rhombohedral ordered Mg$_{0.5}$Cd$_{0.5}$S (space group No. 160), (11$\bar{2}$0)-oriented surface, 6.1 Å thick film
functional: r2SCAN meta-GGA
valence band maximum below the vacuum level: 6.28 eV

trigonal GaAl$_2$P$_3$ (space group No. 156), (11$\bar{2}$0)-oriented surface, 3.9 Å thick film
functional: HSE06 hybrid DFT
valence band maximum below the vacuum level: 6.36 eV

magnesium sulfide (MgS), (001)-oriented film, ~10 Å thick, outermost Mg replaced by Cd
functional: DFT (PBEsol)
valence band maximum below the vacuum level: 4.89 eV

wurtzite InN (space group P63mc), (10-10) surface, 12.3 Å film
functional: r2SCAN meta-GGA
valence band maximum below the vacuum level: 5.23 eV

MgZnTe2 (space group P3m1), (11-20) surface, 4.5 Å film
functional: DFT (PBE)
valence band maximum below the vacuum level: 5.80 eV

tetragonal ordered Sn$_{0.5}$Ge$_{0.5}$O$_2$ (space group No. 109), (110)-oriented surface, 9.4 Å thick film
functional: PBE+D3
valence band maximum below the vacuum level: 7.83 eV

Sn$_3$S$_3$TeSe$_2$, 2D sheet
functional: HSE03
remark: doubtful
valence band maximum below the vacuum level: 6.49 eV

beta-GaAlO$_3$, (100)-oriented surface, 17.9 Å thick film
functional: DFT (PBE)
valence band maximum below the vacuum level: 7.07 eV

orthorhombic ordered W$_{0.5}$Mo$_{0.5}$Se$_2$ (space group No. 51), 2D sheet, 1-layer slab
functional: HSE06@PBE
valence band maximum below the vacuum level: 5.32 eV

tetragonal ordered Ge$_{0.5}$Si$_{0.5}$O$_2$ (space group No. 109), (110)-oriented surface, 8.6 Å thick film
functional: SCAN
valence band maximum below the vacuum level: 8.93 eV

4H-ZnSe (space group P63mc), (10-10) surface, 3.4 Å film
functional: r2SCAN meta-GGA
valence band maximum below the vacuum level: 6.00 eV
experiment: ZnSe (F-43m): ionisation energy 6.7 eV (approximate)

rock-salt lithium chloride, (110)-oriented surface, 3.6 Å thick film
functional: LAK
valence band maximum below the vacuum level: 7.49 eV

In2GaAs3 (space group I-4m2), (100) surface, 8.4 Å film
functional: revTPSS
valence band maximum below the vacuum level: 4.89 eV

tetragonal NaZnAs (space group No. 129), (100)-oriented surface, 10.3 Å thick film
functional: PBE+D3(BJ)
valence band maximum below the vacuum level: 3.66 eV

tetradymite-type Sb$_2$SeTe$_2$, 2D sheet, 1-layer slab
functional: PBE+D3(BJ)
valence band maximum below the vacuum level: 4.88 eV

sinoite (disilicon dinitride oxide), (110)-oriented surface, 14.1 Å thick film
functional: DFT (PBEsol)
valence band maximum below the vacuum level: 6.76 eV